(0001) surface of β-Si3N4 with NH2 and NH coverages of 6.0 and 6.0 nm⁻², Ti atom (bonded to 4 Br, and to N of the surface) of intact adsorbed TiBr4, at a coverage of 0.67/nm²; r²SCAN ΔSCF on r²SCAN+rVV10 geometries (remark: not checked against measurements; less sure, as electrons probably drifted into a level that the hole pulls down; less sure for a transition metal in a compound); ΔBE(Ti 2p3/2) vs. gas-phase TiBr4 (reference Ti bonded to 4 Br): -2.87 eV; screening contribution to the Ti 2p3/2 binding energy shift with respect to Ti bound to 4 Br atoms in gaseous TiBr4: -1.67 eV
bare C54-TiSi2(001), F atom (bonded to Ti of the surface; one of 3 alike) of reacted ClF3 (split into Cl (on Ti) and 3 × F (on Ti)), coverage 0.64 per nm²; r²SCAN ΔSCF on r²SCAN+rVV10 geometries (remark: not checked against measurements; the thin slab distorts; the surface is metastable, as it has a lower form; other products may be lower); ΔE_B(F 1s) vs. the mean for inequivalent Cl-bound F in ClF3(g) after adding the work function Φ of the adsorbate-free surface: -5.71 eV; initial-state part of the F 1s shift (relative to F bonded to Cl in gaseous ClF3, the mean over its unlike such atoms, after adding the adsorbate-free surface's work function): -2.87 eV; final-state (screening) part of the F 1s shift (relative to F bonded to Cl in gaseous ClF3, the mean over its unlike such atoms, after adding the adsorbate-free surface's work function): -2.84 eV
the gas-phase dissociative electron attachment e⁻ + Mo(MeCp) → Mo⁻ + MeCp; PBE0-D3(BJ)//ωB97X-D3(BJ) (remark: not checked against measurements); minimum energy thermochemically required for the reaction at 0 K: 1.73 eV
a-Al2O3 with an OH site density of 7.2 sites/nm², reaction BCl3 → BCl2* + Cl*, surface cell area 1.11 nm²; HSE06-D3(BJ)//r²SCAN+rVV10 (remark: not checked against measurements; one patch of a glass that a learned potential made; other bonds change too; the slab has a lower form); energy of the adsorbed products relative to the separated reactants: -1.64 eV
isolated AlN(0001) slab of 6 cation planes built from the P6_3mc wurtzite phase, (2×2) cell, NH2⁻(ads) on the (+) face, H⁺(ads) on the (−) face, 3 of each per 33 Å²; r²SCAN+rVV10 (remark: not checked against measurements); avg. N bond length (N CN = 4, positive polar face): 1.90 Å; mean Bader partial charge on nitrogen atoms bridging 4 cations at the face toward which the polarization points: -2.40 e; mean bond distance to the cation for 1-coordinate NH2 on the positively polarised face: 1.84 Å; mean Bader charge of NH2 ligands bound to 1 cation on the face at the positive end of the polarization: -0.81 e; mean bond distance to the cations for 2-coordinate NH2 on the positively polarised face: 2.04 Å; average Bader charge q_B of NH2 bridging 2 cations on the positively polarised face: -0.83 e
Pca2₁ HfO2 with 12.5% Ce on the cation sites, (001) thin film under 0% biaxial strain, one quasirandom Hf28Ce4O64 supercell; GGA-PBEsol (remark: not checked against measurements); theoretical band-gap energy (counting any defect levels): 2.0 eV
breakdown of Ti(NH)Cl4 already adsorbed on N/Ti-terminated TiN(100) into TiCl4* and NH*; RPBE//rev-vdW-DF2 (remark: the barrier may be too low, as DFT didn't follow the whole path); forward barrier E_a,fwd, referenced to the adsorbed reactant: 2.06 eV
SeOBr2⁺ formation from gas-phase SeO2Br2 (e⁻ + SeO2Br2 → SeOBr2⁺ + O + 2e⁻); r²SCAN-D4//ωB97X-D3(BJ) (remark: not checked against measurements); minimum energy thermochemically required for the reaction at 0 K: 12.63 eV
clean Cu(111) vs. SiOCH modelled as methylated a-SiO2 with 2.8 Si-CH3/nm² and 1.4 OH/nm², initial uptake of bis(ethylcyclopentadienyl)ruthenium after the inhibitor CF3COOH (100 Pa; a full layer wherever it stays), precursor gas at 10 Pa; transition-state theory on rev-vdW-DF2//r²SCAN+rVV10 (no better than guessing on published processes) (remark: this method missed its lab check on sticking probabilities; first steps on ideal surfaces, not a film's selectivity; one patch of a glass that a learned potential made; the limits are for a further step that takes 1 s or no time; the slab may have a lower form; this approach missed its lab check on selectivity; uptake on Cu(111) may be too low; uptake on SiOCH may be too high); lower limit of log10 r_uptake(Cu(111)) − log10 r_uptake(SiOCH) at 350 °C: 8.9; upper limit of the common logarithm of the uptake rate on Cu(111) divided by that on SiOCH, 350 °C: 10.4
H2/h-BN (single molecule, free-standing monolayer, vacancy of one N and its three neighbours, 6 rim atoms replaced by O); r²SCAN+rVV10; zero-point contribution to the permeation TS energy with respect to the isolated gas-phase species: 0.107 eV
hydrogenated amorphous silicon nitride (SiN:H) with 20% H (modelled as Si44N62H26), one CO2 molecule, at one cell's lowest site, centred 1.85 Å from the nearest atom of the undisturbed glass, closest contact O to H 2.11 Å; r²SCAN+rVV10 (remark: not checked against measurements; the glass is a bond-switching model; for the intact gas, which may also react with the glass); E_sol (vs. free gas, < 0 if bound): 0.30 eV; ZPE correction to the solution energy: 0.04 eV
surface reaction SiOC(CF3)(CHC(CF3)(O))(ads) → hfac(ads) + Si(ads) on Ir(111), hfac: hexafluoroacetylacetonate; optB88-vdW//rev-vdW-DF2 (remark: the same calculation in rev-vdW-DF2 missed its lab check); forward barrier E_a,fwd, referenced to the adsorbed reactant: 0.65 eV
c-In2O3, V_In, In site type: 6 × O at mean 2.19 Å, spin polarization 2 μB at q = +1 and 1 μB at q = 0; HISS (remark: the same atoms are lower as another defect; the host also self-traps holes; from an extrapolated curve; such barriers missed their lab check, and real ones can be far lower); classical hole trapping barrier from configuration-coordinate potential energy curves, defect charge 0 before capture: 0.01 eV
gas-phase dissociative electron attachment e⁻ + Ga(EtCp)Me → GaMe + EtCp⁻; r²SCAN-D4//ωB97X-D3(BJ) (remark: not checked against measurements); minimum energy thermochemically required for the reaction at 0 K: -0.29 eV
BuOH adsorbed on bare α-MoO3(010), non-dissociative adsorption, θ = 0.77 nm⁻²; HSE06-D3//r²SCAN+rVV10; adsorption energy (negative if bound): -0.44 eV
elementary step CH2OH* + * → HCHO* + H* on Ni(111); r²SCAN+rVV10//rev-vdW-DF2 (remark: the same calculation in rev-vdW-DF2 missed its lab check); forward barrier E_a,fwd, referenced to the adsorbed reactant: 0.81 eV